Calculated properties

DFT-r2SCAN gives o-ZrO2 (Pca2₁, polar) ((111) film, biaxial strain ε = -2%, uniform switching, spacer layer becoming polar and polar layer becoming spacer) (remark: the same calculation in r2SCAN+rVV10 missed its lab check; real films switch at far lower fields) an intrinsic coercive field from the maximum slope of the switching path, forward of 8.1 MV/cm and a theoretical intrinsic coercivity from the steepest slope of the polarization-reversal path, backward of 8.1 MV/cm.

RPBE predicts that the Σ53 (6-41)[11-2] symmetric tilt grain boundary in fcc Cu (remark: the same calculation in r2SCAN missed its lab check; may depend on the cell's size) has a GBE (grain boundary energy) of 0.632 J m⁻².

RPBE//rev-vdW-DF2 gives Ti(CH2)(CH3)Cp2 adsorbed on N/Ti-terminated TiN(100) (remark: the same calculation in rev-vdW-DF2 missed its lab check) a formation energy referenced to solid Ti and gas-phase CH4 and H2 of 14.46 eV.

PBEsol on r2SCAN geometries predicts that one Ru interstitial in carbon-doped oxide (SiCOH) with a methyl-to-Si ratio of 1/3 (q = +1, mean over supercells) (remark: not checked against measurements; the glass is a bond-switching model) has an effective migration barrier over 10 Å, measured from the lowest site of 0.72 eV.